{"compound": "amorphous In-Ga-Zn oxide (In:Ga:Zn = 3:2:1)", "system": "O atom (bonded to 3 In; 2.75 Å from the defect) at an O vacancy holding one H (charge +1; as H on metal; the missing O was bonded to 4 In; nearest metals In at 2.0 Å, In at 2.2 Å, In at 2.2 Å, In at 2.3 Å and Ga at 3.3 Å)", "method": "HSE06 on r2SCAN geometries", "remark": "such values missed their lab check; a learned potential made the glass", "quadrupole coupling C_Q of ¹⁷O [MHz]": 6.56}
{"compound": "amorphous In-Ga-Zn oxide (In:Ga:Zn = 1:3:6)", "system": "O atom (bonded to 2 Ga and 1 Zn; 3.78 Å from the defect) at an O vacancy (charge +2; the missing O was bonded to 2 Ga and 1 Zn; nearest metals Ga at 2.0 Å, Zn at 2.5 Å, Zn at 3.1 Å, Ga at 3.2 Å and Zn at 3.4 Å)", "method": "LAK on r2SCAN geometries", "remark": "such values missed their lab check; a learned potential made the glass; includes a lasting rearrangement of the glass", "quadrupole coupling C_Q of ¹⁷O [MHz]": 3.28}